DFT results

The (11-26) surface of Zr3Co8Al (R3m) was studied in DFT (r2SCAN), where its surface energy equals 2.32 J/m².